DFT results

Compound, Case, Method, Remark, Result
amorphous carbon-doped silicon oxide (SiCOH) with a methyl/Si molar ratio of one third (represented by Si30C10O55H30), "reaction Si-CH3 + CH3OH → Si-OCH3 + CH4 of one molecule with one Si-CH3 bond, for one 1.84 Å Si–C bond selected for low transition-state energy, attacked Si coordinated by 3 O and 1 C, leaving C by 3 H and 1 Si, at 110°, 111° and 112° to the breaking bond", transition-state theory on r2SCAN+rVV10, not checked against measurements; the glass is a bond-switching model; no tunnelling or back reaction, "log10 of the prefactor in s⁻¹ (including the zero-point term, 25 °C) 13.7; log10 of the rate constant in s⁻¹ (once the molecule is beside the bond, 400 °C) -0.7; log10 of the rate per bond in s⁻¹ (in equilibrium with the gas at 1 bar, 400 °C) -4.6; log10 of the prefactor in s⁻¹ (including the zero-point term, 400 °C) 12.6; log10 of the rate constant in s⁻¹ (once the molecule is beside the bond, 900 °C) 4.6; log10 of the rate per bond in s⁻¹ (in equilibrium with the gas at 1 bar, 900 °C) -0.5"
hydrogenated amorphous silicon carbide (SiC:H) with 42% H (modelled as Si40C44H60), "reaction Si-C + CH3OH → Si-OCH3 + H-C of one molecule with one Si-C bond, at one 1.89 Å bond picked as typical, with the attacked Si bonded to 4 C, and the leaving C to 2 H and 2 Si at angles of 105°, 107° and 115° to the bond", transition-state theory on r2SCAN+rVV10, "not checked against measurements; the glass is a bond-switching model; the highest of 2 saddles; rough, as the saddle's unstable mode wasn't resolved; a higher saddle may lie on the way; no tunnelling or back reaction", "log10 of the prefactor in s⁻¹ (including the zero-point term, 900 °C) 12.0"
Si40O40N18C10H14 model of amorphous SiOCN with 11 at.% hydrogen, "reaction Si-O + CH3OH → Si-OCH3 + H-O of one molecule with one Si-O bond, breaking one 1.63 Å bond, chosen for its low saddle-point energy, between an attacked Si with 4 O ligands and a leaving O linking 2 Si at an angle of 144°", transition-state theory on r2SCAN+rVV10, not checked against measurements; the glass is a bond-switching model; no tunnelling or back reaction, "log10 of the prefactor in s⁻¹ (including the zero-point term, 25 °C) 13.3; log10 of the rate constant in s⁻¹ (once the molecule is beside the bond, 400 °C) 6.2; log10 of the rate per bond in s⁻¹ (in equilibrium with the gas at 1 bar, 400 °C) 4.2; log10 of the prefactor in s⁻¹ (including the zero-point term, 400 °C) 12.2; log10 of the rate constant in s⁻¹ (once the molecule is beside the bond, 900 °C) 8.4; log10 of the rate per bond in s⁻¹ (in equilibrium with the gas at 1 bar, 900 °C) 4.4"
"SiO2 (amorphous, densified)", "reaction Si-O + H2 → Si-H + H-O of one molecule with one Si-O bond, single typical site: bond length 1.61 Å, Si under attack with 4 O neighbors, departing O with 2 Si neighbors and a bond angle of 142°", transition-state theory on r2SCAN+rVV10, not checked against measurements; the glass is a bond-switching model; no tunnelling or back reaction, "log10 of the prefactor in s⁻¹ (including the zero-point term, 900 °C) 10.3"